First-principles data

## CaNbVO$_{6}$ (P$\bar{1}$), P-1 order with 33% unlike pairs
DFT (r2SCAN) results
remark: doubtful: two programs disagree under PBEsol
extinction coefficient k at 193 nm: 1.138

## ScB$_{3}$N$_{4}$ (P$\bar{4}$3m), P-42m order
hybrid DFT (HSE06) results
remark: doubtful: a label or description may not fit the structure that was computed
extinction coefficient k at 193 nm: 0.598

## Au$_{9}$ZnGa$_{2}$ (P4/mmm)
DFT-PBEsol results
extinction coefficient k at 193 nm: 1.783

## Sc2MnTeO8 (Cmmm), no spin
DFT-PBEsol results
extinction coefficient k at 193 nm: 1.562

## CaPbMo2O8 (I-4)
DFT-PBEsol results
remark: doubtful: two programs disagree under PBEsol
extinction coefficient k at 193 nm: 1.102

## scheelite lutetium vanadate, +3% uniaxial strain along [110]
DFT (r2SCAN) results
remark: doubtful: two programs disagree under PBEsol
extinction coefficient k at 193 nm: 1.269

## ordered Cs$_{2}$GeCl$_{2}$I$_{0.5}$Br$_{1.5}$ (Amm2)
rSCAN results
remark: doubtful
extinction coefficient k at 193 nm: 0.638

## PtTl$_{2}$F$_{6}$ (P$\bar{3}$m1)
DFT-PBEsol results
remark: doubtful: two programs disagree under PBEsol
extinction coefficient k at 193 nm: 1.086